First-principles data

| Compound | Symmetry | Functional | Calculated band gap [eV] |
|---|---|---|---|
| CsCuHfTe2S | Cmcm, no. 63 | DFT-HSE06 | 0.64 |